DFT results

r2SCAN molecular dynamics gives one impact of a neutral 50 eV Ar atom on α-cristobalite SiO$_2$(101) bearing 4.9 single silanols per nm² plus 4.9 added HCl per nm² (incidence along the normal, b = 1.42 Å to Cl at height 2.3 Å above the top and b = 0.07 Å to H at height 0.8 Å above the top, aimed 0.1 Å from the highest Si atom, slab at 0 K) (remark: one trajectory, not a mean) a max. Ar depth relative to the highest host atom (positive below, negative above) of 0.09 angstrom, a shortest distance reached between the projectile and any chlorine atom of 1.80 angstrom, a shortest distance reached between the projectile and any hydrogen atom of 1.50 angstrom, a shortest distance reached between the projectile and any oxygen atom of 1.60 angstrom, a shortest distance reached between the projectile and any silicon atom of 2.59 angstrom and a maximum recoil energy E$_r$,max of Si slab atoms of 10.36 eV.